When the (001) surface of Sc3AgN in I4/mcm is calculated with r2SCAN, the surface energy is 1.42 J/m².
When the TiSeI (10-2) surface in P2<sub>1</sub>/m is calculated with r²SCAN+rVV10, the surface energy is 0.24 J/m².
When the LaSc<sub>2</sub>Se<sub>4</sub> (023) surface in Cmcm is calculated with r2SCAN, the surface energy is 0.61 J/m².
We ran r2SCAN on the AgHf<sub>7</sub>O<sub>16</sub> (110) surface in P1 and found that its surface energy is 1.27 J/m².
We ran r²SCAN+rVV10 on the (001) surface of AgCuHgSnSe4 in I-4 and found that its surface energy is 0.52 J/m².
When the Y<sub>2</sub>Ti<sub>2</sub>Co<sub>15</sub> (21-31) surface in R-3m is calculated with r2SCAN, the surface energy is 2.17 J/m².
We ran r2SCAN on the C14 NbMn<sub>2</sub> (10-11) surface and found that its surface energy is 2.41 J/m².
We ran r²SCAN+rVV10 on the Cd<sub>3</sub>BeSe<sub>4</sub> (210) surface in P-43m and found that its surface energy is 0.74 J/m².
When the Y<sub>6</sub>GaSe<sub>5</sub> (131) surface in C2/m is calculated with r2SCAN, the surface energy is 0.66 J/m².
When the (310) surface plane of Pb<sub>2</sub>MoO<sub>5</sub> (dilead molybdate) in C2/m is calculated with r²SCAN+rVV10, the surface energy is 0.47 J/m².
We ran r2SCAN on the (023) surface of Sc4GeS2 in Cmcm and found that its surface energy is 1.09 J/m².
When a (100)-oriented tetragonal DyCu4Al8 surface in I4/mmm, tetragonal is calculated with r2SCAN, the surface energy is 1.10 J/m².
When the (110) surface of Ca5Ga6O14 in Cmc21 is calculated with r2SCAN, the surface energy is 1.07 J/m².
When the Na<sub>3</sub>GeTe<sub>3</sub> (100) surface in C2/c is calculated with r²SCAN+rVV10 (remark: perhaps lowered by a distortion), the surface energy is 0.30 J/m².
When the Hf<sub>4</sub>TaN<sub>4</sub> (100) surface in I4/m is calculated with PBEsol, the surface energy is 2.57 J/m².
When the VIr<sub>2</sub>Al<sub>8</sub> (123) surface in Immm is calculated with r2SCAN, the surface energy is 1.66 J/m².